We ran r2SCAN on In8O8Pt [Fm-3m, No. 225] (evaluated at temperature T = 600 K) and found that its 50% thermal conductivity accumulation frequency at 100 nm grain size is 58 cm^-1 and its 90% thermal conductivity accumulation frequency at 100 nm grain size is 133 cm^-1.
We ran r2SCAN+rVV10 on Ce3S8Tl4Y [R-3m, No. 166] (evaluated at temperature T = 300 K) and found that its 50% thermal conductivity accumulation frequency at 100 nm grain size is 72 cm^-1 and its 90% thermal conductivity accumulation frequency at 100 nm grain size is 188 cm^-1.
When calcite-type BGaO3 (evaluated at temperature T = 300 K) is calculated with r2SCAN, the 50% thermal conductivity accumulation frequency at 100 nm grain size is 145 cm^-1 and the 90% thermal conductivity accumulation frequency at 100 nm grain size is 332 cm^-1.
When GdO8P2V [C2, No. 5] (evaluated at temperature T = 600 K) is calculated with r2SCAN+U, the 50% thermal conductivity accumulation frequency at 100 nm grain size is 81 cm^-1 and the 90% thermal conductivity accumulation frequency at 100 nm grain size is 483 cm^-1.
We ran r2SCAN+rVV10 on MgTe [R3m] (at 300 K) and found that its 50% thermal conductivity accumulation frequency at 100 nm grain size is 54 cm^-1 and its 90% thermal conductivity accumulation frequency at 100 nm grain size is 89 cm^-1.
When BaF4GeO [Pbcm, No. 57] (evaluated at temperature T = 600 K) is calculated with r2SCAN, the 50% thermal conductivity accumulation frequency at 100 nm grain size is 62 cm^-1 and the 90% thermal conductivity accumulation frequency at 100 nm grain size is 519 cm^-1.
We ran r2SCAN on Fe3Sb2Ti2 [R3m, No. 160] (evaluated at temperature T = 600 K) and found that its 50% thermal conductivity accumulation frequency at 100 nm grain size is 89 cm^-1 and its 90% thermal conductivity accumulation frequency at 100 nm grain size is 203 cm^-1.
We ran r2SCAN on In3S5Tl [C2/m, No. 12] (evaluated at temperature T = 300 K) and found that its 50% thermal conductivity accumulation frequency at 100 nm grain size is 61 cm^-1 and its 90% thermal conductivity accumulation frequency at 100 nm grain size is 202 cm^-1.
When B2C2Sr [I4/mcm, No. 140] (evaluated at temperature T = 600 K) is calculated with r2SCAN, the 50% thermal conductivity accumulation frequency at 100 nm grain size is 340 cm^-1 and the 90% thermal conductivity accumulation frequency at 100 nm grain size is 729 cm^-1.
When Gd2O9W2 [P-1, No. 2] (evaluated at temperature T = 300 K) is calculated with r2SCAN, the 50% thermal conductivity accumulation frequency at 100 nm grain size is 53 cm^-1 and the 90% thermal conductivity accumulation frequency at 100 nm grain size is 293 cm^-1.
We ran r2SCAN on GeIn4S3 [I4/mmm, No. 139] (evaluated at temperature T = 300 K) and found that its 50% thermal conductivity accumulation frequency at 100 nm grain size is 64 cm^-1 and its 90% thermal conductivity accumulation frequency at 100 nm grain size is 142 cm^-1.
When O3-CrNaO2 (evaluated at temperature T = 300 K) is calculated with r2SCAN+U, the 50% thermal conductivity accumulation frequency at 100 nm grain size is 181 cm^-1 and the 90% thermal conductivity accumulation frequency at 100 nm grain size is 320 cm^-1.
When Li14N6O3P2 [P-3, No. 147] (evaluated at temperature T = 300 K) is calculated with r2SCAN, the 50% thermal conductivity accumulation frequency at 100 nm grain size is 121 cm^-1 and the 90% thermal conductivity accumulation frequency at 100 nm grain size is 260 cm^-1.
When Sr2YFe3O8 [P4/mmm] (at 300 K) is calculated with r2SCAN+U, the 50% thermal conductivity accumulation frequency at 100 nm grain size is 108 cm^-1 and the 90% thermal conductivity accumulation frequency at 100 nm grain size is 377 cm^-1.
When NdO4Ta [C2/c, No. 15] (evaluated at temperature T = 600 K) is calculated with r2SCAN, the 50% thermal conductivity accumulation frequency at 100 nm grain size is 84 cm^-1 and the 90% thermal conductivity accumulation frequency at 100 nm grain size is 427 cm^-1.
When CaFe2O4 [Cmcm, No. 63] (evaluated at temperature T = 600 K) is calculated with r2SCAN+U, the 50% thermal conductivity accumulation frequency at 100 nm grain size is 115 cm^-1 and the 90% thermal conductivity accumulation frequency at 100 nm grain size is 324 cm^-1.
We ran r2SCAN on GaNaO6Si2 [C2/c, No. 15] (evaluated at temperature T = 600 K) and found that its 50% thermal conductivity accumulation frequency at 100 nm grain size is 104 cm^-1 and its 90% thermal conductivity accumulation frequency at 100 nm grain size is 540 cm^-1.
When Ga4MnSe8Zn [C2, No. 5] (evaluated at temperature T = 600 K) is calculated with r2SCAN+rVV10, the 50% thermal conductivity accumulation frequency at 100 nm grain size is 43 cm^-1 and the 90% thermal conductivity accumulation frequency at 100 nm grain size is 84 cm^-1.
When Ba3BAsS7 [Pnma] (at 300 K) is calculated with r2SCAN+rVV10, the 50% thermal conductivity accumulation frequency at 100 nm grain size is 34 cm^-1 and the 90% thermal conductivity accumulation frequency at 100 nm grain size is 138 cm^-1.
We ran r2SCAN on GaS3Sr [P-1, No. 2] (evaluated at temperature T = 600 K) and found that its 50% thermal conductivity accumulation frequency at 100 nm grain size is 43 cm^-1 and its 90% thermal conductivity accumulation frequency at 100 nm grain size is 123 cm^-1.
When MnCr(PO4)2 [P21/m] (at 300 K) is calculated with r2SCAN+U, the 50% thermal conductivity accumulation frequency at 100 nm grain size is 98 cm^-1 and the 90% thermal conductivity accumulation frequency at 100 nm grain size is 220 cm^-1.
We ran r2SCAN on double perovskite Ca2InO6Ta (evaluated at temperature T = 600 K) and found that its 50% thermal conductivity accumulation frequency at 100 nm grain size is 75 cm^-1 and its 90% thermal conductivity accumulation frequency at 100 nm grain size is 298 cm^-1.
When Lu2Mo3O12 [C2/c] (at 300 K) is calculated with r2SCAN, the 50% thermal conductivity accumulation frequency at 100 nm grain size is 57 cm^-1 and the 90% thermal conductivity accumulation frequency at 100 nm grain size is 330 cm^-1.
When FeLiMnO4 [Imma, No. 74] (evaluated at temperature T = 300 K) is calculated with r2SCAN+U, the 50% thermal conductivity accumulation frequency at 100 nm grain size is 109 cm^-1 and the 90% thermal conductivity accumulation frequency at 100 nm grain size is 266 cm^-1.